Relaxed structures from a DFT study of the etch step (*Ge)GeHCl2 + H(g) → *Ge• + GeH2Cl2(g) (H• breaking the last Ge-Ge back bond) on Ge(111), with one H on each top Ge atom

They can include metastable forms and reference structures, such as a clean host or a free molecule. Learned potentials proposed many of the starting structures, and made any amorphous part.

A slab (Cl2Ge55H18), relaxed in r2SCAN+rVV10 with the first 27 atoms held:
75
Lattice="11.9997 0 0 -5.9999 10.3921 0 0 0 25" pbc="T T F"
H 0 0 6
H 4 0 6
H 8 0 6
H -2 3.464 6
H 2 3.464 6
H 6 3.464 6
H -4 6.928 6
H 0 6.928 6
H 4 6.928 6
Ge 0 0 7.541
Ge 4 0 7.541
Ge 8 0 7.541
Ge -2 3.464 7.541
Ge 2 3.464 7.541
Ge 6 3.464 7.541
Ge -4 6.928 7.541
Ge 0 6.928 7.541
Ge 4 6.928 7.541
Ge 0 2.309 8.358
Ge 4 2.309 8.358
Ge 8 2.309 8.358
Ge -2 5.773 8.358
Ge 2 5.773 8.358
Ge 6 5.773 8.358
Ge -4 9.237 8.358
Ge 0 9.237 8.358
Ge 4 9.237 8.358
Ge 0 2.308 10.795
Ge 3.999 2.307 10.787
Ge 8.005 2.309 10.794
Ge -1.999 5.77 10.795
Ge 2.002 5.772 10.796
Ge 6.005 5.773 10.798
Ge -3.999 9.235 10.795
Ge 0 9.235 10.787
Ge 4.005 9.238 10.798
Ge 2.003 1.153 11.607
Ge 6.002 1.152 11.589
Ge 10.004 1.153 11.621
Ge 0.003 4.616 11.613
Ge 4.006 4.614 11.606
Ge 8.004 4.616 11.622
Ge -1.996 8.08 11.606
Ge 2.003 8.084 11.606
Ge 6.004 8.08 11.627
Ge 2.005 1.148 14.043
Ge 6 1.149 14.016
Ge 4.011 4.593 14.048
Ge -1.997 8.082 14.042
Ge 1.988 8.096 14.048
Ge 10.004 1.151 14.065
Ge 0.003 4.615 14.054
Ge 8.005 4.614 14.065
Ge 6.025 8.09 14.079
Ge 7.991 0.013 14.835
Ge 6.013 3.439 14.835
Ge -1.993 3.46 14.844
Ge 2.003 3.455 14.832
Ge -0.001 6.924 14.833
Ge 4 6.921 14.79
Ge -1.99 10.391 14.822
Ge 0.011 0.01 14.855
Ge -3.977 6.921 14.854
H 0.048 0.028 16.391
H 4.022 0.003 16.362
H 7.94 0.033 16.369
H 6.006 3.38 16.37
H -1.985 3.462 16.385
H 2.013 3.451 16.374
H -3.937 6.94 16.39
H 0.003 6.931 16.374
Ge 3.882 6.847 17.213
H 2.694 6.149 17.878
Cl 5.643 5.874 18.018
Cl 3.897 8.855 18.025

A slab (Cl2Ge55H18), relaxed in r2SCAN+rVV10 with the first 27 atoms held:
75
Lattice="11.9997 0 0 -5.9999 10.3921 0 0 0 25" pbc="T T F"
H 0 0 6
H 4 0 6
H 8 0 6
H -2 3.464 6
H 2 3.464 6
H 6 3.464 6
H -4 6.928 6
H 0 6.928 6
H 4 6.928 6
Ge 0 0 7.541
Ge 4 0 7.541
Ge 8 0 7.541
Ge -2 3.464 7.541
Ge 2 3.464 7.541
Ge 6 3.464 7.541
Ge -4 6.928 7.541
Ge 0 6.928 7.541
Ge 4 6.928 7.541
Ge 0 2.309 8.358
Ge 4 2.309 8.358
Ge 8 2.309 8.358
Ge -2 5.773 8.358
Ge 2 5.773 8.358
Ge 6 5.773 8.358
Ge -4 9.237 8.358
Ge 0 9.237 8.358
Ge 4 9.237 8.358
Ge 0.003 2.308 10.792
Ge 4.004 2.309 10.794
Ge 8.001 2.308 10.792
Ge -1.999 5.772 10.792
Ge 2.003 5.768 10.796
Ge 6 5.773 10.8
Ge -3.998 9.233 10.794
Ge -0.002 9.238 10.791
Ge 4.006 9.237 10.796
Ge 2.006 1.151 11.599
Ge 6.005 1.152 11.612
Ge 10.003 1.154 11.608
Ge 0.002 4.616 11.607
Ge 4.004 4.615 11.628
Ge 8.003 4.617 11.609
Ge -1.996 8.079 11.612
Ge 2.002 8.081 11.596
Ge 6.004 8.08 11.628
Ge 2.008 1.149 14.031
Ge 10.008 1.155 14.044
Ge 0.003 4.611 14.044
Ge 8.005 4.615 14.046
Ge 1.992 8.086 14.034
Ge 6.004 1.151 14.051
Ge 4.003 4.591 14.08
Ge -1.996 8.08 14.052
Ge 6.024 8.093 14.08
Ge 0.011 0.018 14.841
Ge 8.01 -0.001 14.83
Ge 1.989 3.445 14.84
Ge -1.996 3.461 14.831
Ge 0.005 6.918 14.83
Ge 4.003 6.926 14.804
Ge -1.996 10.39 14.833
Ge 6.021 3.453 14.851
Ge -3.981 6.914 14.851
H 3.998 0.001 16.373
H 0.022 0.064 16.376
H 1.955 3.413 16.375
H 6.047 3.439 16.388
H -1.992 3.459 16.372
H -3.957 6.899 16.388
H 0.02 6.917 16.372
H 2.019 10.379 16.372
Ge 3.854 7.01 17.239
H 2.641 7.702 17.866
Cl 3.872 5.016 18.087
Cl 5.579 8.008 18.088

A slab (Cl2Ge55H19), relaxed in r2SCAN+rVV10 with the first 27 atoms held:
76
Lattice="11.9997 0 0 -5.9999 10.3921 0 0 0 27.5" pbc="T T F"
H 0 0 6
H 4 0 6
H 8 0 6
H -2 3.464 6
H 2 3.464 6
H 6 3.464 6
H -4 6.928 6
H 0 6.928 6
H 4 6.928 6
Ge 0 0 7.541
Ge 4 0 7.541
Ge 8 0 7.541
Ge -2 3.464 7.541
Ge 2 3.464 7.541
Ge 6 3.464 7.541
Ge -4 6.928 7.541
Ge 0 6.928 7.541
Ge 4 6.928 7.541
Ge 0 2.309 8.358
Ge 4 2.309 8.358
Ge 8 2.309 8.358
Ge -2 5.773 8.358
Ge 2 5.773 8.358
Ge 6 5.773 8.358
Ge -4 9.237 8.358
Ge 0 9.237 8.358
Ge 4 9.237 8.358
Ge 4.005 2.303 10.786
Ge 8.023 2.306 10.791
Ge 0.014 2.436 10.79
Ge -1.866 5.694 10.79
Ge 1.897 5.695 10.791
Ge 6.016 5.756 10.798
Ge -3.979 9.236 10.796
Ge 0.011 9.22 10.785
Ge 4.008 9.237 10.798
Ge 1.961 1.183 11.588
Ge 5.998 1.153 11.595
Ge 10.038 1.183 11.606
Ge 3.96 4.635 11.583
Ge 8.045 4.64 11.601
Ge -1.997 8.032 11.589
Ge 1.994 8.038 11.587
Ge 6.002 8.081 11.622
Ge -0.003 4.62 12.031
Ge 6.007 1.144 14.017
Ge 1.997 1.17 14.022
Ge 10.024 1.172 14.045
Ge 3.989 4.59 14.02
Ge 8.042 4.61 14.04
Ge -1.975 8.051 14.021
Ge 1.981 8.067 14.025
Ge 6.033 8.086 14.071
Ge 0.012 0.013 14.846
Ge 8.009 0.001 14.802
Ge 6.014 3.458 14.799
Ge -3.974 6.916 14.847
Ge 3.999 6.918 14.777
Ge -2.006 10.379 14.79
Ge 2.105 3.398 15.043
Ge 0.004 7.031 15.039
Ge 9.914 3.405 15.053
Ge 0.016 4.612 15.484
H 7.963 0.017 16.337
H 6.006 3.414 16.334
H -2.004 10.379 16.331
H 0.047 0.034 16.382
H -3.937 6.933 16.384
H 2.635 3.101 16.469
H 9.398 3.114 16.484
H 0.006 7.633 16.468
H 0.025 4.622 17.039
Ge 3.85 6.829 17.198
H 2.642 6.129 17.829
Cl 5.594 5.845 18.021
Cl 3.866 8.831 18.022

A slab (Cl2Ge55H19, net moment 1 μB), relaxed in r2SCAN+rVV10 with the first 27 atoms held:
76
Lattice="11.9997 0 0 -5.9999 10.3921 0 0 0 27.5" pbc="T T F"
H 0 0 6
H 4 0 6
H 8 0 6
H -2 3.464 6
H 2 3.464 6
H 6 3.464 6
H -4 6.928 6
H 0 6.928 6
H 4 6.928 6
Ge 0 0 7.541
Ge 4 0 7.541
Ge 8 0 7.541
Ge -2 3.464 7.541
Ge 2 3.464 7.541
Ge 6 3.464 7.541
Ge -4 6.928 7.541
Ge 0 6.928 7.541
Ge 4 6.928 7.541
Ge 0 2.309 8.358
Ge 4 2.309 8.358
Ge 8 2.309 8.358
Ge -2 5.773 8.358
Ge 2 5.773 8.358
Ge 6 5.773 8.358
Ge -4 9.237 8.358
Ge 0 9.237 8.358
Ge 4 9.237 8.358
Ge -0.005 2.311 10.793
Ge 4.002 2.299 10.782
Ge 8.008 2.311 10.793
Ge -1.998 5.777 10.79
Ge 2 5.766 10.792
Ge 6.002 5.766 10.793
Ge -4.009 9.23 10.8
Ge 0.014 9.23 10.801
Ge 4.002 9.236 10.804
Ge 2.001 1.159 11.595
Ge 6.004 1.159 11.595
Ge 10.002 1.152 11.626
Ge -0.002 4.62 11.61
Ge 4.002 4.616 11.605
Ge 8.007 4.621 11.612
Ge -1.996 8.088 11.602
Ge 2.018 8.064 11.638
Ge 5.989 8.065 11.639
Ge 2.024 1.192 14.022
Ge 5.988 1.192 14.022
Ge -0.011 4.622 14.048
Ge 8.019 4.624 14.049
Ge 4.004 4.662 14.036
Ge -1.993 8.105 14.033
Ge 10.004 1.138 14.068
Ge 1.955 8.096 14.09
Ge 6.06 8.1 14.089
Ge 0.05 0.036 14.831
Ge 4.006 0.026 14.819
Ge 7.959 0.032 14.829
Ge 2.007 3.501 14.818
Ge 6 3.501 14.817
Ge 10.004 3.451 14.841
Ge -3.955 6.925 14.854
Ge -0.031 6.922 14.853
Ge 4.008 7.502 15.289
H 4.008 8.753 16.239
H 0.079 0.043 16.37
H 4.008 0.025 16.36
H 7.933 0.04 16.368
H -1.993 3.466 16.381
H 1.975 3.455 16.358
H 6.036 3.454 16.357
H -3.918 6.925 16.389
H -0.064 6.922 16.389
H 4.003 4.532 17.258
Ge 4.009 6.057 17.256
Cl 2.269 6.645 18.402
Cl 5.755 6.632 18.401

A slab (Cl2Ge55H19, net moment 1 μB), relaxed in r2SCAN+rVV10 with the first 27 atoms held:
76
Lattice="11.9997 0 0 -5.9999 10.3921 0 0 0 27.5" pbc="T T F"
H 0 0 6
H 4 0 6
H 8 0 6
H -2 3.464 6
H 2 3.464 6
H 6 3.464 6
H -4 6.928 6
H 0 6.928 6
H 4 6.928 6
Ge 0 0 7.541
Ge 4 0 7.541
Ge 8 0 7.541
Ge -2 3.464 7.541
Ge 2 3.464 7.541
Ge 6 3.464 7.541
Ge -4 6.928 7.541
Ge 0 6.928 7.541
Ge 4 6.928 7.541
Ge 0 2.309 8.358
Ge 4 2.309 8.358
Ge 8 2.309 8.358
Ge -2 5.773 8.358
Ge 2 5.773 8.358
Ge 6 5.773 8.358
Ge -4 9.237 8.358
Ge 0 9.237 8.358
Ge 4 9.237 8.358
Ge 0.005 2.306 10.79
Ge 4.001 2.321 10.801
Ge 8.006 2.313 10.793
Ge -2 5.766 10.793
Ge 1.996 5.772 10.792
Ge 6.001 5.773 10.803
Ge -4.009 9.23 10.801
Ge -0.007 9.242 10.783
Ge 3.999 9.242 10.792
Ge 2.008 1.15 11.602
Ge 6.008 1.152 11.595
Ge 10.007 1.156 11.61
Ge 0.002 4.611 11.61
Ge 3.996 4.637 11.638
Ge 8.002 4.618 11.625
Ge -1.994 8.077 11.595
Ge 2.004 8.08 11.598
Ge 5.982 8.077 11.638
Ge 2.023 1.142 14.033
Ge 6.026 1.12 14.022
Ge 10.018 1.163 14.047
Ge 0.002 4.599 14.047
Ge -1.957 8.078 14.022
Ge 2.022 8.07 14.03
Ge 3.993 4.563 14.09
Ge 7.992 4.623 14.067
Ge 6.045 8.117 14.09
Ge 6.015 3.405 14.829
Ge 9.996 3.466 14.841
Ge -3.941 6.945 14.829
Ge 0.033 6.906 14.818
Ge -1.972 10.376 14.82
Ge 2.036 10.375 14.818
Ge 0.022 0.03 14.854
Ge 1.985 3.43 14.854
Ge 4.503 6.638 15.284
H 5.578 6.017 16.245
H 8.017 0.029 16.358
H 0.041 0.06 16.39
H 1.969 3.398 16.39
H 6.01 3.378 16.368
H -1.987 3.457 16.381
H -0.017 6.899 16.358
H -3.92 6.963 16.368
H -1.969 10.374 16.36
Ge 3.238 7.369 17.238
H 1.917 8.131 17.232
Cl 2.865 5.572 18.387
Cl 4.606 8.591 18.387
